Computed values

Compound & Symmetry & Case & expt. & Functional & Remark & Result \\
\hline
Hf4VRu & P4/mmm & - & - & HSE12s & not the ground state & density of states within about 0.2 eV of the Fermi energy 0.617 states/eV per atom; spin polarization ratio near the Fermi energy -13.10 %; largest on-site spin moment 2.635 μ_B \\
PtMoTe4 & P-6m2 & - & - & HSE & doubtful: it includes the strain energy of another functional's geometry & E$_{f}$ -0.20 eV/atom \\
trigonal CsCdYF$_{6}$ & #149 & - & - & PET-MAD-S 1.6 (machine-learned potential) & - & lowest zone-center optical phonon frequency (negative if imaginary) 57.54 cm⁻¹ \\
rhombohedral Ta$_{3}$Mo$_{3}$Pt$_{2}$ & #155 & - & - & HSE & - & E$_{f}$ -0.35 eV/atom \\
15R-carborundum & - & at 20 GPa & SiC (15R, R3m) at ambient pressure: band gap 3.0 eV (indirect) & LDA & - & calculated band-gap energy 1.91 eV \\
trigonal Ti$_{3}$NbAl$_{2}$N$_{2}$ & #156 & - & - & LDA & doubtful: it includes the strain energy of another functional's geometry & E$_{f}$ -1.31 eV/atom \\
trigonal RbMgInBr$_{6}$ & #149 & - & - & HSE & - & electron effective mass 0.59 m_0 \\
rocksalt zinc monoxide & #225 & -1% uniaxial strain along [111] & unstrained ZnO (hexagonal, P63mc): refractive index 2.02 (anisotropic), size of the birefringence 0.016 (at 589 nm); unstrained ZnO (wurtzite, P63mc): electronic permittivity 3.75 & PBEsol+D4 & - & lowest zone-center optical phonon frequency (negative if imaginary) 243.4 cm⁻¹; mean clamped-ion dielectric constant 5.382; n$_{∞}$ (orientational average) 2.320; birefringence Δn (n$_{e}$ − n$_{o}$) -0.009 \\
tetragonal Zr$_{2}$InAl & #123 & - & - & SG4 & without LO-TO splitting & maximum zone-center phonon frequency (no LO-TO splitting) 307 cm⁻¹ \\
rhombohedral Hf$_{2}$V$_{3}$Pt & #166 & - & - & PBEsol+DMFT & - & max. long-lived d moment (PM state) 0.246 μ_B; maximum equal-time d-shell moment 1.916 μ_B; quasiparticle mass enhancement 1.257 \\
hexagonal La$_{2}$LiZnSi$_{2}$ & #187 & - & - & PET-OMAD-S (machine-learned potential) & without LO-TO splitting & maximum zone-center phonon frequency (no LO-TO splitting) 436 cm⁻¹ \\
cubic Nb$_{6}$PdRh & #200 & - & - & PBEsol+DMFT & - & max. long-lived d moment (PM state) 0.111 μ_B; maximum equal-time d-shell moment 1.744 μ_B; quasiparticle mass enhancement 1.133 \\
SrBaNI & P-3m1 & - & - & LDA & doubtful & directional harmonic mean hole mass ⟨1/m$_{h}$*⟩⁻¹ 3.644 m_0 \\
Hf3MoN4 & Pmm2 & - & - & rev-vdW-DF2 & - & density of states within about 0.2 eV of the Fermi energy 0.390 states/eV per atom \\
monoclinic CdHg$_{3}$SSe$_{2}$Te & #8 & - & - & HSE & - & directional harmonic mean hole mass ⟨1/m$_{h}$*⟩⁻¹ 0.085 m_0; mixing energy relative to Cd$_{4}$SSe$_{2}$Te and Hg$_{4}$SSe$_{2}$Te in the I$\bar{4}$2m structure 0.885 meV atom⁻¹ \\
tetragonal Zn$_{2}$SnSiAs$_{4}$ & #121 & -1.6% biaxial strain in the (001) plane & - & PET-OMAD-S (machine-learned potential) & - & strain energy E$_{s}$ 3.364 meV atom⁻¹; mean in-plane normal stress in the tension-positive convention -1.511 GPa \\
BS & Fmm2 & - & - & rev-vdW-DF2 & - & volume 13.8 Å³ per atom \\
trigonal Zn$_{8}$Se$_{5}$Te$_{3}$ & #156 & - & - & GGA-PBEsol & without LO-TO splitting & maximum zone-center phonon frequency (no LO-TO splitting) 238 cm⁻¹ \\
ordered Ba$_{0.5}$Ca$_{0.5}$O & P4/mmm & - & - & GW (G0W0 from r2SCAN) & - & calculated band-gap energy 3.91 eV \\
BaMnSO & P21/m & -1% biaxial strain in the (010) plane & - & PBEsol+DMFT & - & max. long-lived d moment (PM state) 4.733 μ_B; maximum equal-time d-shell moment 4.761 μ_B \\
Sn3Si5 & R3m & at 2 GPa & - & HSEsol & - & calculated smallest valence-to-conduction band gap at the same k-point 0.654 eV \\
BaPtAl6 & P4/mmm & - & - & GGA-PBEsol & - & room-temperature resistivity 14.3 μΩ·cm \\
tetradymite Bi$_{2}$Te$_{2}$S & - & - & a = 4.238, c = 29.589 Å (tetradymite), density 7.5 g/cm³ (tetradymite, natural mineral) & r2SCAN+rVV10 & - & length of lattice vector a 4.257 angstrom; cell parameter along the c axis 30.43 angstrom; crystal density 7.357 g/cm^3; mean nearest-neighbor separation 3.016 angstrom; distance from bismuth to the closest atom in its first coordination shell 3.006 angstrom; first-shell Bi bond distance (max.) 3.031 angstrom \\
orthorhombic NbRuN$_{2}$ & #26 & - & - & SevenNet-0 (machine-learned potential) & without LO-TO splitting & maximum zone-center phonon frequency (no LO-TO splitting) 666 cm⁻¹ \\
orthorhombic Cs$_{2}$Rb$_{2}$AuI$_{3}$ & #65 & - & - & GGA-PBEsol & - & volume 50.0 Å³ per atom \\
tetragonal CdSe (cadmium(II) selenide) & #136 & +2.4% shear strain between [110] and [001] & - & bond-order (force field) & without LO-TO splitting & maximum zone-center phonon frequency (no LO-TO splitting) 242 cm⁻¹ \\
AuAlS2 & R-3m & - & - & PET-OMAD-S (machine-learned potential) & - & lowest zone-center optical phonon frequency (negative if imaginary) 83.08 cm⁻¹ \\
TaNbRu4Ir2 & I4/mmm & - & - & SevenNet-0 (machine-learned potential) & - & E$_{f}$ -0.38 eV/atom \\
tetragonal FeAl$_{3}$ (iron trialuminide) & #136 & - & - & BEEF-vdW & - & volume 15.6 Å³ per atom \\
K3BP2 & C2/c & - & - & r²SCAN & - & static dielectric constant ε$_{0}$ 8.6 \\
monoclinic Ti$_{2}$Te$_{5}$S & #6 & - & - & r2SCAN+D3(BJ) & - & E$_{f}$ -0.67 eV/atom \\
tetragonal MgFe$_{2}$SiP & #107 & on the lattice of CdFe2SiP & - & GGA-PBEsol & - & lowest zone-center optical phonon frequency (negative if imaginary) 180.1 cm⁻¹ \\